Simulation summary

crystal & symmetry & system & theory & remark & result \\
\hline
ScAl7N8 & Cm & interstitial Zn, an ordered alloy & DFT-HSE06 & a lower state may be missing; this method missed its lab check & highest stable charge 2 e \\
alpha-Al$_2$O$_3$ & - & point defect As$_{Al}$ & DFT-HSE06 & a further charge may be stable & highest stable charge 2 e; lowest stable charge -4 e \\
α-TeO2 & P41212 & Si on Te's site & r²SCAN with HSE06 band edges & a further charge may be stable & highest stable charge 0.00 e; lowest stable charge -2 e \\
2H-MoSe$_2$ & #194 & point defect P$_{Mo}$ & DD-RSH-CAM & a charge may not be stable; this method missed its lab check & highest stable charge 1 e; lowest stable charge -1 e \\
monoclinic ZrO$_2$ & - & point defect Al$_{i}$ & r²SCAN with HSE06 band edges & a lower state may be missing; a further charge may be stable & highest stable charge 3 e; lowest stable charge 0.00 e \\
WO$_3$ & #14 & point defect H$_{i}$ & DD-RSH-CAM & a lower state may be missing; this method missed its lab check & highest stable charge 1 e; lowest stable charge 0.00 e \\
diamond (C) & - & point defect Pt$_{C}$ & DD-RSH-CAM & - & highest stable charge 2 e \\
zinc blende GaSb & #216 & point defect Fe$_{Ga}$ & DD-RSH-CAM & this method missed its lab check & highest stable charge 0.00 e; lowest stable charge -1 e \\
GaAl7N8 & Cm & interstitial H, an ordered alloy & r²SCAN with HSE06 band edges & a lower state may be missing & highest stable charge 1 e; lowest stable charge -1 e \\
2H-WS2 & P63/mmc & Zn on W's site & r²SCAN+rVV10 with HSE06 band edges & - & highest stable charge 0.00 e \\
sinoite (Si$_2$ON$_2$) & - & point defect Ti$_{i}$ & r²SCAN with HSE06 band edges & a lower state may be missing; a further charge may be stable & highest stable charge 3 e \\
3C-SiC & F-43m & Ge on C's site & DD-RSH-CAM & a charge may not be stable & highest stable charge 2 e \\
GeAsSe & #52 & point defect Al$_{i}$ & DFT-HSE06 & a lower state may be missing; a further charge may be stable; this method missed its lab check & highest stable charge 3 e; lowest stable charge -1 e \\
tetragonal perovskite TiBaO$_3$ & - & point defect Ru$_{i}$ & DFT-HSE06 & the perfect host is probably unstable at 0 K; a further charge may be stable; a lower state may be missing; this method missed its lab check & highest stable charge 4 e; lowest stable charge 0.00 e \\
zircon-type HfSiO$_4$ & - & point defect Zn$_{Hf}$ & r²SCAN with HSE06 band edges & a further charge may be stable & highest stable charge 0.00 e; lowest stable charge -2 e \\
cubic BAs & F-43m & Co on B's site & r²SCAN with HSE06 band edges & this method missed its lab check & highest stable charge 1 e; lowest stable charge -1 e \\
B4C & Cm & interstitial Si & DD-RSH-CAM & a lower state may be missing; this method missed its lab check & highest stable charge 4 e \\
hexagonal La$_2$O$_3$ & - & vanadium at the lanthanum position & DD-RSH-CAM & this method missed its lab check & highest stable charge 2 e \\
ZB InP & - & point defect Fe$_{i}$ & r²SCAN+rVV10 with HSE06 band edges & a lower state may be missing; a further charge may be stable & highest stable charge 2 e; lowest stable charge 0.00 e \\
anatase TiO$_2$ & - & point defect S$_{O}$ & r²SCAN with HSE06 band edges & a further charge may be stable & highest stable charge 6 e; lowest stable charge 0.00 e \\
wurtzite zinc monoxide & - & boron substituting for zinc & r²SCAN with HSE06 band edges & a further charge may be stable; this method missed its lab check & highest stable charge 1 e; lowest stable charge 0.00 e \\
Al$_3$YN$_4$ & #8 & point defect Ti$_{Y}$, alloy with an ordered atomic arrangement & r²SCAN with HSE06 band edges & a further charge may be stable; this method missed its lab check & highest stable charge 1 e; lowest stable charge 0.00 e \\
wurtzite CdS & #186 & point defect Si$_{i}$ & DFT-HSE06 & a further charge may be stable; a lower state may be missing; the guest may have taken a host atom's site; this method missed its lab check & highest stable charge 4 e \\
substitutional La on the Mo site in freestanding 2H-MoS$_2$ monolayer & - & - & DFT-HSE06 & a further charge may be stable; a charge is only barely stable & highest stable charge 1 e; lowest stable charge -2 e \\